binary-encounter-Bethe (BEB) theory on G0W0 levels//ωB97X-D3(BJ) predicts that gaseous Ge(SiH3) (name: (silyl)germanium) (remark: not checked against measurements) has a total cross section for ionization by electron impact at 50 eV of 9.64 Å², a total cross section for ionization by electron impact at 70 eV of 9.28 Å², a total cross section for ionization by electron impact at 100 eV of 8.32 Å², a total cross section for ionization by electron impact at 200 eV of 5.88 Å², a total cross section for ionization by electron impact at 500 eV of 3.16 Å² and a total cross section for ionization by electron impact at 1000 eV of 1.85 Å².
binary-encounter-Bethe (BEB) theory on Hartree-Fock orbitals with an ωB97M-V threshold predicts that gaseous Pt(NH2)(acac) (name: (acetylacetonato)(amido)platinum) (remark: not checked against measurements) has a total cross section for ionization by electron impact at 50 eV of 20.5 Å², a total cross section for ionization by electron impact at 70 eV of 22.1 Å², a total cross section for ionization by electron impact at 100 eV of 22.0 Å², a total cross section for ionization by electron impact at 200 eV of 18.1 Å², a total cross section for ionization by electron impact at 500 eV of 11.0 Å² and a total cross section for ionization by electron impact at 1000 eV of 6.72 Å².
binary-encounter-Bethe (BEB) theory on G0W0 levels//ωB97X-D3(BJ) gives gaseous Ni(CO)2(OH2) (name: aquadicarbonylnickel) (remark: not checked against measurements) a total cross section for ionization by electron impact at 50 eV of 12.0 Å², a total cross section for ionization by electron impact at 70 eV of 13.4 Å², a total cross section for ionization by electron impact at 100 eV of 13.9 Å², a total cross section for ionization by electron impact at 200 eV of 12.4 Å², a total cross section for ionization by electron impact at 500 eV of 8.28 Å² and a total cross section for ionization by electron impact at 1000 eV of 5.31 Å².
binary-encounter-Bethe (BEB) theory on G0W0 levels//ωB97X-D3(BJ) predicts that gaseous As(NMe2)3 (name: tris(dimethylamino)arsine) (remark: not checked against measurements) has a total cross section for ionization by electron impact at 50 eV of 29.0 Å², a total cross section for ionization by electron impact at 70 eV of 30.4 Å², a total cross section for ionization by electron impact at 100 eV of 29.4 Å², a total cross section for ionization by electron impact at 200 eV of 23.0 Å², a total cross section for ionization by electron impact at 500 eV of 13.4 Å² and a total cross section for ionization by electron impact at 1000 eV of 8.07 Å².
binary-encounter-Bethe (BEB) theory on G0W0 levels//ωB97X-D3(BJ) gives gaseous Cu(CO)2 (name: dicarbonylcopper) (remark: not checked against measurements) a total cross section for ionization by electron impact at 50 eV of 8.94 Å², a total cross section for ionization by electron impact at 70 eV of 9.87 Å², a total cross section for ionization by electron impact at 100 eV of 10.1 Å², a total cross section for ionization by electron impact at 200 eV of 9.00 Å², a total cross section for ionization by electron impact at 500 eV of 6.00 Å² and a total cross section for ionization by electron impact at 1000 eV of 3.87 Å².
binary-encounter-Bethe (BEB) theory on G0W0 levels//ωB97X-D3(BJ) gives gaseous Ru(acac)2 (name: bis(acetylacetonato)ruthenium) (remark: not checked against measurements) a total cross section for ionization by electron impact at 50 eV of 36.9 Å², a total cross section for ionization by electron impact at 70 eV of 39.4 Å², a total cross section for ionization by electron impact at 100 eV of 38.8 Å², a total cross section for ionization by electron impact at 200 eV of 31.5 Å², a total cross section for ionization by electron impact at 500 eV of 18.8 Å² and a total cross section for ionization by electron impact at 1000 eV of 11.5 Å².
binary-encounter-Bethe (BEB) theory on G0W0 levels//ωB97X-D3(BJ) predicts that gaseous CoH(cod) (name: (1,5-cyclooctadiene)hydridocobalt) (remark: not checked against measurements; a ground state's spin is unsure) has a total cross section for ionization by electron impact at 50 eV of 23.9 Å², a total cross section for ionization by electron impact at 70 eV of 25.5 Å², a total cross section for ionization by electron impact at 100 eV of 25.2 Å², a total cross section for ionization by electron impact at 200 eV of 20.7 Å², a total cross section for ionization by electron impact at 500 eV of 12.7 Å² and a total cross section for ionization by electron impact at 1000 eV of 7.84 Å².
binary-encounter-Bethe (BEB) theory on G0W0 levels//ωB97X-D3(BJ) predicts that gaseous Pd(allyl)2 (name: bis(allyl)palladium) (remark: not checked against measurements) has a total cross section for ionization by electron impact at 50 eV of 22.9 Å², a total cross section for ionization by electron impact at 70 eV of 23.9 Å², a total cross section for ionization by electron impact at 100 eV of 23.2 Å², a total cross section for ionization by electron impact at 200 eV of 18.4 Å², a total cross section for ionization by electron impact at 500 eV of 10.9 Å² and a total cross section for ionization by electron impact at 1000 eV of 6.60 Å².
binary-encounter-Bethe (BEB) theory on G0W0 levels//ωB97X-D3(BJ) gives gaseous Zn(MeCp) (name: (methylcyclopentadienyl)zinc) (remark: not checked against measurements) a total cross section for ionization by electron impact at 50 eV of 17.1 Å², a total cross section for ionization by electron impact at 70 eV of 18.0 Å², a total cross section for ionization by electron impact at 100 eV of 17.6 Å², a total cross section for ionization by electron impact at 200 eV of 14.3 Å², a total cross section for ionization by electron impact at 500 eV of 8.75 Å² and a total cross section for ionization by electron impact at 1000 eV of 5.45 Å².
binary-encounter-Bethe (BEB) theory on G0W0 levels//ωB97X-D3(BJ) predicts that gaseous Mg(NHMe)(NEtMe) (name: (ethylmethylamido)(methylamido)magnesium) (remark: not checked against measurements) has a total cross section for ionization by electron impact at 50 eV of 20.0 Å², a total cross section for ionization by electron impact at 70 eV of 20.8 Å², a total cross section for ionization by electron impact at 100 eV of 20.0 Å², a total cross section for ionization by electron impact at 200 eV of 15.6 Å², a total cross section for ionization by electron impact at 500 eV of 9.01 Å² and a total cross section for ionization by electron impact at 1000 eV of 5.43 Å².
binary-encounter-Bethe (BEB) theory on G0W0 levels//ωB97X-D3(BJ) gives gaseous Mo(C2H4)(CO)4 (name: tetracarbonyl(ethylene)molybdenum) (remark: not checked against measurements) a total cross section for ionization by electron impact at 50 eV of 22.1 Å², a total cross section for ionization by electron impact at 70 eV of 23.9 Å², a total cross section for ionization by electron impact at 100 eV of 23.7 Å², a total cross section for ionization by electron impact at 200 eV of 19.5 Å², a total cross section for ionization by electron impact at 500 eV of 11.8 Å² and a total cross section for ionization by electron impact at 1000 eV of 7.25 Å².
binary-encounter-Bethe (BEB) theory on G0W0 levels//ωB97X-D3(BJ) predicts that gaseous BH2(NMe3) (name: dihydrido(trimethylamine)boron) (remark: not checked against measurements) has a total cross section for ionization by electron impact at 50 eV of 14.3 Å², a total cross section for ionization by electron impact at 70 eV of 14.8 Å², a total cross section for ionization by electron impact at 100 eV of 14.2 Å², a total cross section for ionization by electron impact at 200 eV of 11.1 Å², a total cross section for ionization by electron impact at 500 eV of 6.40 Å² and a total cross section for ionization by electron impact at 1000 eV of 3.86 Å².